Within r2SCAN+rVV10, layered hexagonal (held flat) AlN with Be on 4.17% of the cation sites and Si on 4.17% of the cation sites (stress-free, one quasi-random Al44Be2Si2N48 cell) is found to have an ECN(N) of 4.6 and an average bond length lav of N of 1.929 angstrom.
GaN with dual cation substitution by Sr (12.5%) and Ge (12.5%) in the layered-hexagonal (h-BN-type) phase, layers held planar (fully relaxed, single Ga36Sr6Ge6N48 SQS) was studied in r2SCAN+rVV10, where its ECN(N) equals 3.3 and its average bond length lav of N equals 1.954 angstrom.
polar orthorhombic (Pca21) Hf0.5Zr0.5O2 with N on 3.12% of the anion sites and compensating vacancies on 1.56% of the O sites ((001) film at -2% biaxial strain, one quasi-random Hf16Zr16O61N2 cell) was studied in r2SCAN+rVV10, where its ECN(N) equals 3.9 and its average bond length lav of N equals 2.116 angstrom.
AlN with dual cation substitution by Sr (8.33%) and Sn (8.33%) in the layered-hexagonal (h-BN-type) phase, layers held planar (fully relaxed, single Al40Sr4Sn4N48 SQS) was studied in r2SCAN+rVV10, where its ECN(N) equals 4.0 and its average bond length lav of N equals 1.970 angstrom.
Within r2SCAN+rVV10, rocksalt Al0.75Sc0.25N co-doped with 4.17% Hf on the cation sublattice and 4.17% C on the anion sublattice (fully relaxed, single Al34Sc12Hf2C2N46 SQS) is found to have an ECN(N) of 5.8, an average bond length lav of N of 2.090 angstrom, an ECN(C) of 5.8 and an average bond length lav of C of 2.111 angstrom.
Within r2SCAN+rVV10, layered hexagonal (held flat) AlN with Zn on 16.7% of the cation sites and Ti on 16.7% of the cation sites (clamped to the wurtzite phase's (0001) plane at +1% biaxial strain, one quasi-random Al32Zn8Ti8N48 cell) is found to have an ECN(N) of 3.7 and an average bond length lav of N of 1.878 angstrom.
Within r2SCAN+rVV10, AlN with dual cation substitution by Zn (16.7%) and Zr (16.7%) in the layered-hexagonal (h-BN-type) phase, layers held planar (Al32Zn8Zr8N48 SQS supercell, one configuration, coherent with wurtzite (0001) at -2% biaxial strain) is found to have an ECN(N) of 3.2 and an average bond length lav of N of 1.840 angstrom.
AlN with dual cation substitution by Zn (16.7%) and Hf (16.7%) in the layered-hexagonal (h-BN-type) phase, layers held planar (Al32Zn8Hf8N48 SQS supercell, one configuration, coherent with wurtzite (0001) at +3% biaxial strain) was studied in r2SCAN+rVV10, where its ECN(N) equals 4.0 and its average bond length lav of N equals 1.947 angstrom.
Within r2SCAN+rVV10, GaN with dual cation substitution by Ca (8.33%) and Si (8.33%) in the layered-hexagonal (h-BN-type) phase, layers held planar (Ga40Ca4Si4N48 SQS supercell, one configuration, coherent with wurtzite (0001) at 0% biaxial strain) is found to have an ECN(N) of 3.1 and an average bond length lav of N of 1.853 angstrom.
Within r2SCAN+rVV10, AlN with dual cation substitution by Zn (12.5%) and Ge (12.5%) in the layered-hexagonal (h-BN-type) phase, layers held planar (fully relaxed, single Al36Zn6Ge6N48 SQS) is found to have an ECN(N) of 4.4 and an average bond length lav of N of 1.947 angstrom.
GaN with dual cation substitution by Ca (16.7%) and Si (16.7%) in the layered-hexagonal (h-BN-type) phase, layers held planar (Ga32Ca8Si8N48 SQS supercell, one configuration, coherent with wurtzite (0001) at 0% biaxial strain) was studied in r2SCAN+rVV10, where its ECN(N) equals 3.0 and its average bond length lav of N equals 1.857 angstrom.
AlN with dual cation substitution by Mg (8.33%) and Ti (8.33%) in the layered-hexagonal (h-BN-type) phase, layers held planar (Al40Mg4Ti4N48 SQS supercell, one configuration, coherent with wurtzite (0001) at -2% biaxial strain) was studied in r2SCAN+rVV10, where its ECN(N) equals 3.3 and its average bond length lav of N equals 1.801 angstrom.